Computed values

[PBEsol ΔSCF on r²SCAN+rVV10 geometries] hydroxylated (-111) surface of monoclinic HfO2 with 2.3 terminal and 2.3 bridging OH groups per nm², N atom (in C6H18N3Sn; bonded to 2 C and Sn) of the adsorbed product of the step O-H* + Sn(NMe2)4 → O-Sn(NMe2)3* + HNMe2, adsorbed at an areal density of 0.76/nm² (remark: its lab check passed, but had no case like this; the product may have lower forms): binding energy Eb of the nitrogen 1s level with respect to the vacuum level of the surface without adsorbates (calibrated to one measured line) = 403.08 eV
[PBEsol ΔSCF on HSE06 geometries] pseudomorphic Si on Si0.75Ge0.25(001), Si atom (bonded to 4 Si at 2.35 to 2.37 Å; 2.9 Å from the defect's centre; 7.6 Å into the Si0.75Ge0.25 from the interface) at interstitial H (charge -1; 7.7 Å into the Si0.75Ge0.25 from the interface) in a stack (remark: atoms' shifts narrowly missed their lab check; one small model of the interface; the frozen core made Si's shifts 12% too large in test molecules): Si 2p BE shift (reference: mean line position inside defect-free Si0.75Ge0.25) = -0.25 eV, Si 2p initial-state shift with respect to the average binding energy in the interior of the Si0.75Ge0.25 without the defect = -0.28 eV, core-hole screening term in the silicon 2p photoemission shift from the mean line inside the Si0.75Ge0.25 before the defect is introduced = 0.03 eV
[r²SCAN+rVV10] SiO2(101) (α-cristobalite, single SiOH: 4.9 nm⁻²), N atom (in a molecule with no bond to the surface; bonded to 2 C and Si; accepting an H bond from O) of intact adsorbed SiH3(NMe2), adsorbed at an areal density of 0.61/nm²: N-C bond distance = 1.47 Å, N-Si bond distance = 1.75 Å, H···A distance as acceptor A in O–H···A = 1.67 Å, perpendicular height above the outermost heavy atom of the adsorbate-free substrate = 1.8 Å
[PBEsol ΔSCF on r²SCAN+rVV10 geometries] hydroxylated monoclinic ZrO2(-111), with 4.5 bridging OH per nm², Si atom (bonded to 4 F, and to 2 O of the surface) of intact adsorbed SiF4, coverage 0.75 per nm² (remark: not checked against measurements; a bond of the surface opens): ΔEB(Si 2p3/2) relative to Si bound to 4 F in SiF4(g) = -3.94 eV
[LAK on r²SCAN geometries] amorphous ternary oxide containing indium and gallium in a mole ratio of 1 to 2, O atom (bonded to 3 Ga; 2.59 Å from the defect) at interstitial H (charge +1; as a hydroxyl; nearest metals Ga at 2.3 Å, Ga at 2.7 Å, In at 2.7 Å, Ga at 2.8 Å and Ga at 2.9 Å) (remark: such values missed their lab check; a learned potential made the glass; includes a lasting rearrangement of the glass): ¹⁷O NMR quadrupolar coupling parameter C_Q = 4.03 MHz
[r²SCAN with semicore states] amorphous ternary oxide containing indium and gallium in a mole ratio of 3 to 1, O atom (bonded to 3 In and 1 Ga at 1.90 to 2.35 Å), undefected host, quenched structure no. 8 (remark: such values missed their lab check; a learned potential made the glass): ¹⁷O NMR quadrupolar coupling parameter C_Q = 1.48 MHz
[PW6B95-D3(BJ)//ωB97X-D3(BJ)] the gas-phase ligand exchange RhH(CO)4 + Zn(C2H5)2 → Rh(C2H5)(CO)4 + ZnH(C2H5) (remark: not checked against measurements): ΔHr(T = 298 K) = 41.4 kJ mol⁻¹
[r²SCAN+rVV10//rev-vdW-DF2] solid In(C4H10NO)(Me)2 (C4H10NO has SMILES CNCCC[O-]), molecular crystal, space group P21, 2 formula units per primitive cell, hypothetical packing copied from the Ga analogue (remark: the same calculation in rev-vdW-DF2 missed its lab check on differences between like compounds; melting and decomposition are ignored; the real compound may be bridged, and far less volatile): log10(p_vap/Pa) at 100 °C = -0.4
[r²SCAN+rVV10] H-terminated Ge(111) (one H per surface Ge atom), etch step (*Ge)Si(OH)3 + HF(g) + H2O(g) → *GeH + H2O(g) + SiF(OH)3(g) (HF breaking the last Si-Ge back bond, with H2O as the proton's relay), in-plane cell area of 1.25 nm² (remark: this method missed its lab check on barriers): Ea (from the adsorbed state) = 1.07 eV, barrier height relative to the separated reactants = -0.06 eV, reverse barrier from the adsorbed products = 1.78 eV
[r²SCAN+rVV10] amorphous Al2O3 with 7.2 OH/nm², band of the bend of OH bonded to Al (mixed with the antisymmetric Al-O stretch of OH bonded to three Al; the lower in wavenumber of 2 such; one mode per cell) at the reacting site before the step O-H* + HfCl4 → O-HfCl3* + HCl, simulation cell of 1.1 nm² (remark: one small patch, and a learned potential made the glass; other bonds also changed, which the equation doesn't show; less sure, as it couples to atoms that were held): portion of the band attributable to the stated motion = 54 %
[r²SCAN+rVV10] bare 4H-SiC(11-20) surface, etch step F2(g) → F (on 1 C) + F (on 1 Si) (F2 breaking its F-F bond), cell area 1.07 nm² (remark: not checked against measurements): reaction energy referenced to the separated reactants = -6.98 eV
[TASK] missing nitrogen atom near the interface of Al0.5Ga0.5N coherently grown on GaN(0001), 6.1 Å into the Al0.5Ga0.5N from interface 1, the Ga-face (0001) of GaN against Al0.5Ga0.5N, site bonded to 2 Al + 2 Ga (remark: one site in one model; the same calculation in HSE06 missed its lab check): trap energy ET − EV for the +1/0 transition, with respect to the GaN valence band = 2.89 eV
[ωB97M-V/SMD//B3LYP-D4] wet-etch step in which liquid water breaks the Si-C bond of Si(OH)3-CH2Si(OH)3 (cluster model for SiC or SiCO), 3 additional explicit water molecules, pure water, associative mechanism (remark: this method missed its lab check): gas-phase ΔEel part of the activation Gibbs energy at 25 °C = 110.1 kJ mol⁻¹, continuum solvation contribution to the Gibbs energy of activation at 25 °C = 2.6 kJ mol⁻¹, ΔZPE‡ at 25 °C = 7.2 kJ mol⁻¹, ΔH_therm contribution to ΔG‡(25 °C) = -5.1 kJ mol⁻¹, entropy term (-TΔS) of the free energy barrier at 25 °C = 57.2 kJ mol⁻¹
[ωB97M-V/SMD//B3LYP-D4] the second transition state in the aqueous cleavage of the Ta-O bond of TaO(OH)2-OTaO(OH)2 (a cluster model of Ta2O5) by H3PO4, 4 further explicit waters, etchant at 1 mol/L, a path on which the metal first binds the new group; at this point: Ta-O forms: bond order (Wiberg) of the Ta–O linkage to the departing fragment = 0.86, IAO charge on the central Ta atom = 1.93 e, IAO partial charge of the leaving oxygen atom = -0.79 e, forming-bond Ta–O Wiberg index = 0.08
[r²SCAN with HSE06 band edges] alpha-TeO2 (P41212), K on Te's site, in the growth that favours it most, with chemical potentials relative to the elements of -3.08 eV for K and -0.97 eV for Te (remark: not checked against measurements): ΔEf(q = +1) with the Fermi energy at the VBM = 2.12 eV, ΔEf(q = 0) with the Fermi energy at the VBM = 3.71 eV, ΔEf(q = -1) with the Fermi energy at the VBM = 4.88 eV, ΔEf(q = -3) with the Fermi energy at the VBM = 7.96 eV, formation energy ΔEf with the Fermi level at the center of the bandgap = 1.71 eV
[RPBE//rev-vdW-DF2] H2O* decomposition to OH* and H* on the (211) face of iridium carrying 1.6 acetylacetonate groups per square nanometer, 1.82 nm² cell, acac: acetylacetonate (remark: the layer has a lower arrangement that the search missed; counts from the reactant's rearranged layer; the top may be too high, as its layer is in a higher form than the reactant's; the search may have missed a lower arrangement of the layer; the clean surface's cell may differ in width): transition-state destabilisation relative to the clean surface, both energies referenced to the gas (positive = less stable) = 0.37 eV
[optB86b-vdW on r²SCAN geometries] Pd2Si (P-62m, no. 189), K replacing Pd, lowest-energy inequivalent site (remark: not checked against measurements): K impurity formation energy, referenced to bulk K and bulk Pd = 2.57 eV
[ωB97M-V/SMD//B3LYP-D4] OH⁻-induced splitting of Zn(OH)(H2O)2-SeH (ZnSe model cluster) at its Zn–Se bond under aqueous conditions, hydrolysis reaction, 3 additional explicit waters, etchant concentration 1 mol/L (remark: this method missed its lab check; includes the metal's uptake of water; the metal may hold too few waters): E_elec(RC) rel. to isolated reactants = -114.1 kJ mol⁻¹, electronic energy of the transition state relative to the separated reactants (Zn-O forms and Zn-Se breaks) = -68.9 kJ/mol, electronic energy of the post-reaction complex with respect to the separated reactants = -81.4 kJ mol⁻¹
[ωB97M(2) with measured sublimation enthalpies and rev-vdW-DF2's formation energy of the solid] the reaction Ti(N(CH3)2)3Cp(g) + [AlCl3]2(g) + 3 H2(g) → TiAl(s) + AlCp(g) + 3/2 HN(CH3)2(g) + 3/2 CH3NCH2(g) + 6 HCl(g) (remark: the same calculation in ωB97M-V missed its lab check): ΔH(298 K) of reaction = 11.10 eV
[r2SCAN] InGaZnO4 (amorphous), In atom (with a share of the trapped electrons; neighbours O at 2.14, 2.18 and 2.33 Å; nearest metal Zn at 2.70 Å; 1.86 Å from the defect) at an O vacancy holding one H (charge -1; as H on metal; the missing O was bonded to 1 In, 1 Ga and 1 Zn; nearest metals Zn at 1.7 Å, In at 1.9 Å, Ga at 2.3 Å, Ga at 2.6 Å and Ga at 3.1 Å) (remark: a learned potential made the glass; it may ionize in a larger cell; metals trap two of the electrons, and in HSE06 such forms are almost never as stable as charge +1): defect-induced increase in the s-electron population of the atom's sphere = 0.20
[r²SCAN on a learned potential's geometries] one additional N atom incorporated in an amorphous W4N matrix, results from individual cells averaged (remark: a learned potential made the glass; too high, as those sites weren't relaxed in DFT): median site energy of the other sites relative to the most stable site = 1.96 eV
[HSE06] near-interfacial V_O in an amorphous La2O3/HfO2 bilayer, both layers amorphous, a-HfO2 side, 3.2 Å from interface 2, site with 3 Hf nearest neighbors (remark: one site in one model): M_tot (spin) for charge state +2 = 0.00 μ_B, minimum hafnium–hafnium separation across the vacancy in the +2 charge state = 3.61 Å
[RPBE//rev-vdW-DF2] reaction Rh(CH2CHCH2)(CO)* → Rh(CH2CHCH2)* + CO* on Si-terminated MnP-type RhSi(011) (axes b < a < c) precovered with 6.3 Cl per nm², A = 1.58 nm² (remark: this method puts whole depositions too far uphill): ΔE_rxn (species adsorbed separately) = -0.23 eV
[r2SCAN] Zn2SnO4 (P4122) doped to 1.5×10²¹ cm⁻³ with Ti on the Sn sublattice (12.5% of sites), periodic dopants in charge state q = 0, undoped lattice parameters from r2SCAN, w/o SOC (remark: not checked against measurements): second Ti d level from the bottom in the conduction band, centroid E − E_VBM = 5.66 eV, bottom of the second-lowest Ti d level in the conduction band above the valence band edge = 5.23 eV, top of the second-lowest Ti d level in the conduction band above the valence band edge = 6.05 eV, occupation of the second Ti d level from the bottom within the conduction band = 0.0 %, share on Ti of the second-lowest Ti d level in the conduction band = 42 %
[ωB97M-V//r²SCAN+rVV10] CuBr(110), reaction Cu* + CO(g) → Cu(CO)* at a top Cu atom (originally bonded to 3 Br), 1.78 nm² cell (remark: not checked against measurements; the whole slab distorted, so it may not be the real surface): reaction energy of ligand uptake = -0.62 eV
[r2SCAN] hcp Ru (11-22)[1-100] symmetric tilt grain boundary containing Mg, areal solute density 1/0.95 nm⁻² (remark: not checked against measurements; the host has moments that may be an artifact): solute segregation energy at the as-cleaved fracture surface, no redistribution to more stable sites, relative to a substitutional site in bulk Ru (negative means attraction to the surface) = -1.95 eV
[RPBE on rescaled r²SCAN geometries] Nb2N (P-31m, no. 162), interstitial O, lowest-energy site, O coordinated by 6 Nb and 2 N, O from H2O with H2 as by-product (remark: not checked against measurements): solution energy without ZPE correction = 0.50 eV, zero-point-corrected dissolution energy (zero-point term from r²SCAN) = 0.29 eV
[HSE06] O vacancy adjacent to the Si(001)/SiO2 interface in model 3, a-SiO2 side, 4.2 Å from interface 1, site with 2 Si nearest neighbors (remark: one site in one model): M_tot (spin) for charge state 0 = 0.00 μ_B, minimum silicon–silicon separation across the vacancy in the 0 charge state = 2.42 Å
[r2SCAN] In2O3 (amorphous), O atom (bonded to 4 In; 3.28 Å from the defect) at an O vacancy with one H 3.3 Å away (charge -1; as H on metal; the missing O was bonded to 3 In; the metals nearest to the vacant site are In at 1.4 Å, In at 1.9 Å, In at 2.3 Å, In at 3.1 Å and In at 3.8 Å) (remark: not checked against measurements; a learned potential made the glass; metals trap two of the electrons, and in HSE06 such forms are almost never as stable as charge +1; without the cell's charged background, about 0.2 eV higher per unit of positive charge; with the core hole its sign may differ): initial-state O 1s core-level shift (CLS) from the mean O binding energy in the defect-free film = -0.40 eV, initial-state oxygen 1s core-electron binding energy minus that of the same atom without the defect = -0.04 eV
[optB88-vdW//rev-vdW-DF2] Al(CH3)ClF* splitting into AlClF* and CH3* on the (110) facet of D0₂₃-ZrAl3, Al-terminated (remark: this method puts whole depositions too far uphill): ΔE_rxn (species adsorbed separately) = 0.41 eV
[r2SCAN] Pt2Si (I4/mmm), free-standing 0.63 nm diameter [100] nanowire, 8 atoms per repeat, as Pt5Si3, 300 K, current along the wire (remark: not checked against measurements; partly reconstructed from the ideal cut; gapped, so only thermal carriers conduct and the value is very unsure): ballistic conductance = 1.18 G₀, ballistic conductance per unit area = 0.291 ×10¹⁵ S/m², per-area ballistic conductance ratio (G/A)/(G/A)_bulk = 0.586, conductivity relative to bulk at the same constant relaxation time = 0.372
[PBEsol] wurtzite BeO (P63mc), Ga on Be's site next to a vacancy of Be, in the lowest form on its migration path (remark: a rival form or path lies close; not checked against measurements): lowest diagonal component of the elastic dipole tensor in its principal axes, for charge state -1 and a Fermi level at the valence band edge (positive if it swells the crystal) = 3.3 eV, elastic dipole tensor, middle principal component, q = -1, EF at VBM, positive if the defect expands the lattice = 19.2 eV, P1 in the -1 charge state for EF = Ev (elastic dipole principal values ordered P1 ≥ P2 ≥ P3, positive for dilatation of the crystal) = 19.7 eV